Q: What does LAK on r2SCAN geometries give for an O atom (neighbours In at 2.06 Å (which has 4 O), In at 2.07 Å (5 O), In at 2.17 Å (5 O); 2.08 Å from the defect) at an O vacancy (charge +2; the missing O was bonded to 2 In and 1 Ga; nearest metals In at 2.3 Å, In at 2.4 Å, Ga at 2.6 Å, Zn at 3.4 Å and Ga at 3.5 Å) in amorphous In-Ga-Zn oxide (In:Ga:Zn = 3:1:2) (remark: such values missed their lab check; a learned potential made the glass)?
A: The quadrupole coupling C_Q of ¹⁷O is 5.16 MHz and the field-gradient asymmetry η is 0.38.

Task: estimate the PW6B95-D3(BJ)//ωB97X-D3(BJ) result for the product complex for the gas-phase ligand-exchange reaction Al(CH3)2Cl + AlH3 → AlH(CH3)2 + AlH2Cl (S = 0) (remark: not checked against measurements).
Answer: enthalpy at 298 K relative to the separated reactants -133.0 kJ/mol

Task: estimate the RPBE//r2SCAN+rVV10 result for the reaction H2 → H* + H* on bare C54 TiSi2(001) surface (A = 1.57 nm² per cell) (remark: r2SCAN+rVV10 missed its lab check on barriers; the slab has a lower form).
Answer: activation barrier (from the adsorbed state) 0.45 eV and transition-state energy (relative to the separated reactants) 0.28 eV

Task: estimate the optB88-vdW//rev-vdW-DF2 result for surface-bound MoNCl on (001)-oriented, Mo/N-terminated beta-phase Mo2N (remark: the same calculation in rev-vdW-DF2 missed its lab check).
Answer: formation energy (against Mo(s), HCl(g), NH3(g) and H2(g)) -1.43 eV

Q: What does r2SCAN+rVV10 give for Hf0.5Zr0.5O2, tetragonal, S.G. P42/nmc, N on 3.12% of anion sites, compensating O vacancies on 1.56% of O sites (zero stress, one Hf16Zr16O61N2 special quasirandom structure (SQS))?
A: The density is 8.304 g/cm³ and the effective polar phonon frequency is 200 cm-1.

Task: estimate the r2SCAN result for hexagonal NbSi2 (remark: not checked against measurements).
Answer: product ρλ of resistivity and mean free path (constant mean free path, along a) 20.2 ×10⁻¹⁶ Ω m², product ρλ of resistivity and mean free path (constant mean free path, along c) 20.1 ×10⁻¹⁶ Ω m² and product ρλ of resistivity and mean free path (constant mean free path, averaged over directions) 20.2 ×10⁻¹⁶ Ω m²

Task: estimate the PBE0-D3(BJ)//ωB97X-D3(BJ) result for loss of neutral OH on electron ionization of gas-phase Se(OH) to leave Se⁺ and 2 free electrons (remark: not checked against measurements).
Answer: thermochemical threshold energy at 0 K 12.55 eV

Q: What does PW6B95-D3(BJ)//ωB97X-D3(BJ) give for the vapor-phase conversion of Ga(CH3)3 and Al(CH3)2Cl into Ga(CH3)2Cl and Al(CH3)3 by exchange of ligands (remark: not checked against measurements)?
A: The reaction enthalpy at 298 K is 20.7 kJ/mol.

Q: What does r2SCAN give for H_i–O_i in ordered Hf0.5Zr0.5O2 [Pc, No. 7] (polar orthorhombic phase, Hf and Zr in alternate (001) planes, charge +1, at a 3-fold site of O, C1 symmetry, local vibrational mode: the highest of 4, mainly a stretch of O-H)?
A: The isotope shift of the harmonic wavenumber (D in place of the defect's H) is -987.6 cm-1, the harmonic H/D wavenumber ratio (D in place of the defect's H) is 1.375 and the isotope shift of the harmonic wavenumber (¹⁸O in place of ¹⁶O at an O 0.97 Å from the defect's H) is -11.4 cm-1.

Q: What does r2SCAN+rVV10 give for a Pca2_1 HfO2 (111) slab in vacuum (4 cation layers) (bulk polarization along c, pristine surfaces) (remark: not checked against measurements; includes the effect of the field from its faces' net charge)?
A: The excess stress per face along the cell's 7.11 Å edge (positive if tensile) is 3.47 N/m, the excess stress per face perpendicular to the cell's 7.11 Å edge (positive if tensile) is 3.27 N/m and the magnitude of the shear excess stress per face along the cell's 7.11 Å edge is 0.14 N/m.

Task: estimate the r2SCAN result for the (31-41) boundary between twin-related grains of close-packed hexagonal Ti (remark: may depend on the cell's size).
Answer: shortest Ti-Ti distance 2.55 Å

Q: What does PBE0-D3(BJ) give for the gas-phase reaction SiH2(AsH3) → SiH2 + AsH3 (remark: a species has a lower, rearranged form)?
A: The Si-As distance to the leaving ligand in the reactant is 2.419 Å, the total Wiberg-Mayer bond order to the leaving ligand is 0.83, the relaxed force constant of the bond that breaks is 99 N/m, the Bader charge on the leaving ligand in the reactant is 0.05 e and the electronic dissociation energy to unrelaxed fragments is 116 kJ/mol.